HSE06 run on diamond cubic Si, substitutional In impurity neighboring a substitutional Ga impurity, net magnetization 1 μB (q = -1), 0 μB (q = -2) (remark: the pair isn't bound at some charges; from an extrapolated curve; such barriers missed their lab check, and real ones can be far lower) finished: classical capture barrier from the configuration-coordinate curves (hole capture at charge -2) = 2.33 eV
HSE06 run on monoclinic HfO2 (P21/c), Si on Hf's site next to a vacancy of O, on the O site with 3 Hf neighbours at a mean 2.08 Å, net spin 1 μB at charge +1 and 0 μB at charge 0, in a metastable form at charge +1 (remark: one charge is never the lowest (negative U); the host also self-traps holes; such barriers missed their lab check, and real ones can be far lower) finished: classical capture barrier from the configuration-coordinate curves (hole capture at charge 0) = 0.80 eV, Marcus capture barrier (hole capture at charge 0) = 0.58 eV